Computed values

Formula	Symmetry	Case	Method	Result
ZnPdLa2As2O2	P-4m2, #115	-0.8% uniaxial strain along [100]	PBEsol	density of states within about 0.2 eV of the Fermi level 0.440 states/eV per atom; energy relative to the unstrained cell 0.366 meV/atom; uniaxial stress, positive in tension -0.788 GPa
TaTiSi	P-62m	-	BLYP	density of states within about 0.2 eV of the Fermi level 0.899 states/eV per atom
AlWO4	Cmmm, #65	-4.5% uniaxial strain along [001]	r²SCAN	density of states within about 0.2 eV of the Fermi level 0.154 states/eV per atom; energy relative to the unstrained cell 27.90 meV/atom; uniaxial stress, positive in tension -20.94 GPa
MoV	P4/nmm, #129	-	revTPSS	density of states within about 0.2 eV of the Fermi level 0.724 states/eV per atom; mean Fermi velocity 5.710 10⁵ m/s